First-principles data

formula  system  functional  remark  vertical trap level above EV of Al₀.₂₅Ga₀.₇₅N, charge state -2 → -3 [eV]  energy gained by relaxing the defect in charge state -3 from the geometry of charge state -2 [eV]  vertical trap level above EV of Al₀.₂₅Ga₀.₇₅N, charge state -3 → -2 [eV]  energy gained by relaxing the defect in charge state -2 from the geometry of charge state -3 [eV]  configuration coordinate displacement ΔQ for the -2/-3 transition [amu^½ Å]
Al vacancy near the interface of SiO₂ on polar Al₀.₂₅Ga₀.₇₅N surfaces  0.6 Å into the Al0.25Ga0.75N from interface 1, the metal face, (0001), of Al0.25Ga0.75N against SiO2, at a site bonded to 3 N + 1 O  DFT-HSE06  one site in one model; this method missed its lab check  3.65  0.83  2.11  0.70  1.7